Simulation summary

crystal & symmetry & case & theory & remark & result \\
\hline
NH$_3$⁺ + Ir + 2e⁻ fragmentation channel of gas-phase Ir(NH$_3$) under electron ionization & - & - & B2GP-PLYP-D3(BJ)//ωB97X-D3(BJ) & not checked against measurements; spin-contaminated & thermodynamic threshold (T = 0 K) 11.04 eV \\
reaction MoOCl4* + SiCl3* → MoOCl3* + SiCl4* on Si-terminated hexagonal MoSi2(10-11) & - & - & harmonic transition-state theory on optB88-vdW//rev-vdW-DF2 & the same calculation in rev-vdW-DF2 missed its lab check on barriers; further bonds break past the saddle & log10 of the forward rate constant in site⁻¹ s⁻¹ at 200 °C and unit coverages 3.8; log10 of the forward rate constant in site⁻¹ s⁻¹ at 300 °C and unit coverages 5.5; log10 of the forward rate constant in site⁻¹ s⁻¹ at 400 °C and unit coverages 6.7; log10 of the reverse reaction rate per site in s⁻¹ at unit coverages and 300 °C 3.8 \\
electron ionization of gaseous IrF$_3$(OH) with neutral loss of IrF$_3$ to leave OH⁺ and 2 free electrons & - & - & CCSD(T)//ωB97X-D3(BJ) & not checked against measurements & thermodynamic threshold (T = 0 K) 16.14 eV \\
pair of neutral Sc and Br atoms in vacuum & - & lowest electronic state found, head-on collision, by centre-of-mass energy & scalar-relativistic CCSD(T) & not checked against measurements & turning-point distance for a collision energy of 1 eV 1.806 Å; turning-point distance for a collision energy of 3 eV 1.733 Å; turning-point distance for a collision energy of 10 eV 1.575 Å; turning-point distance for a collision energy of 30 eV 1.351 Å; turning-point distance for a collision energy of 300 eV 0.795 Å; turning-point distance for a collision energy of 1000 eV 0.543 Å \\
the third transition state in the aqueous cleavage of the B-O bond of B(OH)2-OSi(OH)3 (a cluster model of borosilicate glass) by H2PO4⁻ & - & 3 further explicit waters, etchant at 1 mol/L, associative path; at this point: B-O breaks & B3LYP-D4/C-PCM & - & B–O distance to the leaving group 1.885 Å; modulus of the imaginary frequency ω$_i$ 160 1/cm \\
gas-phase electron-impact dissociative ionization e + CoF(OH) → CoF⁺ + OH + 2e & - & - & PBE0-D3(BJ)//ωB97X-D3(BJ) & not checked against measurements & thermodynamic threshold (T = 0 K) 12.82 eV \\
ScAl7N8 & Cm & interstitial Zn, an ordered alloy, with the pure elements as reservoirs & HSE06 hybrid DFT & a lower state may be missing; not checked against measurements & formation energy with the Fermi level at midgap 4.39 eV; equilibrium charge state for a mid-gap Fermi level 2 e; formation energy E$_f$ of the defect with charge +2 for a Fermi level at the top of the valence band -0.98 eV; formation energy E$_f$ of the defect with charge 0 for a Fermi level at the top of the valence band 6.58 eV \\
ZrO$_2$ in the monoclinic P21/c phase with cation-site fractions of 6.25% Al and 6.25% Sc and a compensating O-site vacancy fraction of 3.12% & - & stress-free, one quasi-random Zr28Al2Sc2O62 cell & DFT (PBEsol) & not checked against measurements; a more distorted form of the stress-free polar phase is lower & E − E_Pca2_1 -53.3 meV per formula unit \\
β-Si3N4(10-10) with 4.5 NH2 and 4.5 NH per nm² & - & reaction N-H* + Hf(NMe2)4 → N-Hf(NMe2)3* + HNMe2 (first ligand exchange), 1.32 nm² cell & HSE06-D3(BJ)//r2SCAN+rVV10 & r2SCAN+rVV10 missed its lab check on barriers & transition-state energy relative to the adsorbed state 0.26 eV; transition state energy with respect to the isolated reactants -0.91 eV; reverse activation barrier measured from the adsorbed final state 0.81 eV; E$_a$,overall incl. desorption (largest energy increase from any state to a later one) 0.80 eV \\
Ti-doped InGaZnO$_4$ (R3m, 25% of Zn sites substituted, 3.1×10²¹ cm⁻³) & - & crystal with Ga and Zn in separate layers, periodic array of neutral dopants, at the undoped r2SCAN lattice, no spin-orbit coupling & TASK on r2SCAN geometries & not checked against measurements; dopant states pin the Fermi level, so the carrier count is an estimate; the valence band edge is ill-defined & mean energy of the lowest majority-spin Ti d level in the conduction band (above the valence band edge) 4.17 eV; bottom of the lowest majority-spin Ti d level in the conduction band (above the valence band edge) 3.99 eV; top of the lowest majority-spin Ti d level in the conduction band (above the valence band edge) 4.42 eV; electron filling of the lowest-lying majority-spin titanium d level within the conduction band 61 %; share on Ti of the lowest majority-spin Ti d level in the conduction band 83 % \\
glassy InGaZnO$_4$ & - & Zn atom (bonded to 4 O; to 5 O without the defect; 3.19 Å from the defect) at an O vacancy holding two H (charge 0; as one H on metal and a hydroxyl; the missing O was bonded to 3 In; nearest metals In at 2.0 Å, In at 2.1 Å, In at 2.3 Å, Zn at 3.0 Å and Zn at 3.2 Å) & HSE06 on r2SCAN geometries & such values missed their lab check; a learned potential made the glass; it may ionize in a larger cell; includes a lasting rearrangement of the glass & nuclear quadrupole coupling constant C_Q of ⁶⁷Zn 29.3 MHz \\
clean tungsten (110) surface & - & trimethylaluminium adsorbed on a full inhibitor layer of butanethiol (bound by BuSH → C4H9* + S* + ½ H2; 2.7 per nm²), less one molecule per cell,, 1.48 nm² cell & rev-vdW-DF2//r2SCAN+rVV10 & not checked against measurements & molecular ΔE$_{ads}$ (negative for binding) -1.60 eV \\
a-SiO$_2$ with a low mass density & - & one HCl molecule, at one cell's bottleneck, in a ring of 9 Si and 9 O atoms, centred 2.44 Å from the nearest atom of the undisturbed glass, closest contact H to O 1.67 Å, at the transition state & r2SCAN+rVV10 & the glass is a bond-switching model; the top is approximate, as no saddle converged & highest harmonic eigenfrequency of the guest with the glass immobilised 2650 1/cm; guest harm. vib. freq. (2nd highest, glass fixed) 580 1/cm; rigid-host harmonic frequency ω of guest mode 3 (in descending order of frequency) 440 1/cm; 4th highest harmonic normal-mode frequency of the gas species with the glass network fixed 200 1/cm; 5th highest harmonic normal-mode frequency of the gas species with the glass network fixed 80 1/cm \\
2H-MoS$_2$ & - & Gd dopant on a Mo site & r2SCAN+rVV10 with HSE06 band edges & this method missed its lab check & most positive stable charge 0.00 e \\
zinc-blende GeSi & - & Fe dopant on a Ge site, with the pure elements as reservoirs & HSE06 hybrid DFT & a hybrid suits this metal reservoir poorly; not checked against measurements & formation energy with the Fermi level at midgap 2.21 eV; equilibrium charge state for a mid-gap Fermi level 0.00 e; formation energy E$_f$ of the defect with charge 0 for a Fermi level at the top of the valence band 2.21 eV; formation energy E$_f$ of the defect with charge -1 for a Fermi level at the top of the valence band 2.87 eV; formation energy E$_f$ of the defect with charge -2 for a Fermi level at the top of the valence band 3.86 eV \\
O(2×1)/Mo(110) with threefold-hollow adsorption at θ_O = 0.5 & - & C atom (bonded to 3 H and C) of intact adsorbed EtI, coverage 0.89 per nm² & r2SCAN ΔSCF on r2SCAN+rVV10 geometries & its lab check passed, but had no case like this & E$_B$(C 1s) (E$_F$ = 0, calibrated to one experimental line) 285.05 eV \\
pair of neutral Si and Ru atoms in vacuum & - & lowest electronic state found, head-on collision, by centre-of-mass energy & scalar-relativistic LDA & not checked against measurements & turning-point distance for a collision energy of 1 eV 1.553 Å; turning-point distance for a collision energy of 3 eV 1.506 Å; turning-point distance for a collision energy of 10 eV 1.387 Å; turning-point distance for a collision energy of 30 eV 1.214 Å; turning-point distance for a collision energy of 100 eV 0.987 Å; turning-point distance for a collision energy of 300 eV 0.759 Å \\
free-standing ($\bar{1}$11) slab of monoclinic (P21/c) Hf$_{0.5}$Zr$_{0.5}$O$_2$ with 5 cation layers & - & Hf and Zr in alternate planes, bare & r2SCAN+rVV10 & not checked against measurements & mean Bader charge of the cations in cation layer 1, counted inward from the surface and averaged over the two faces 2.63 e; mean Bader charge of the cations in cation layer 2, counted inward from the surface and averaged over the two faces 2.67 e; mean Bader charge of the cations in cation layer 3, counted inward from the surface and averaged over the two faces 2.67 e \\
the gas-phase dissociative ionization e⁻ + MoF5(SH) → MoF5 + SH⁺ + 2 e⁻ & - & - & ωB97M-V//ωB97X-D3(BJ) & not checked against measurements & thermodynamic threshold (T = 0 K) 11.41 eV \\
Si–H bond oxidation in SiHF$_2$-H by aqueous peracetic acid (PAA) & - & 3 further explicit waters, etchant at 1 mol/L, multistep oxidation & ωB97M-V/SMD//B3LYP-D4 & this method missed its lab check & free energy of activation ΔG$_{act}$ (25 °C, max. rise from reactants or any prior minimum) 79.0 kJ mol⁻¹; per-bond log10 TST rate (rate in s⁻¹) for 1 M etchant at T = 25 °C -1.0; dilute-limit log k at 25 °C (k = second-order Eyring rate constant per bond in M⁻¹ s⁻¹) -1.0 \\
amorphous In2O3 & - & O atom (bonded to 3 In; 2.60 Å from the defect) at interstitial H (charge -1; as H on metal; nearest metals In at 1.9 Å, In at 2.0 Å, In at 2.9 Å, In at 3.0 Å and In at 3.2 Å) & HSE06 on r2SCAN geometries & such values missed their lab check; a learned potential made the glass; usually not the lowest form at this charge & ¹⁷O quadrupolar coupling constant C_Q 5.70 MHz \\
8-formula-unit anatase TiO$_2$ cell containing 1 In_Ti and 1 Cl_O & - & lowest arrangement found, stress-free, space group Cm, the ideal anatase cell's axes a ≤ b, single domain at 0 K and fixed strain & DFT (PBEsol) & the same calculation in r2SCAN+rVV10 missed its lab check; functionals give different forms of the anatase cell; a very soft mode makes the permittivity uncertain along one axis; functionals disagree on how polar it is; its symmetry isn't settled & lowest principal value of the static dielectric constant κ 16.6; middle eigenvalue of the static dielectric tensor 19.3; static relative permittivity ε$_r$ (maximum principal value) 35.4 \\
pair of neutral Al and Zn atoms in vacuum & - & lowest electronic state found, head-on collision, by centre-of-mass energy & scalar-relativistic CCSD(T) & not checked against measurements & turning-point distance for a collision energy of 1000 eV 0.457 Å; turning-point distance for a collision energy of 3000 eV 0.3034 Å \\
glassy Ga$_2$O$_3$ & - & H atom (of a hydroxyl; nearest O at 0.994 and 1.69 Å; its O has Ga at 1.86 Å (which has 4 O), Ga at 1.96 Å (5 O)) at interstitial H (charge +1; as a hydroxyl; nearest metals Ga at 2.4 Å, Ga at 2.5 Å, Ga at 2.6 Å, Ga at 2.7 Å and Ga at 3.2 Å) & LAK on r2SCAN geometries & such values missed their lab check, which had only other elements; a learned potential made the glass & C_Q(²H) 0.203 MHz; EFG asymmetry parameter η 0.05 \\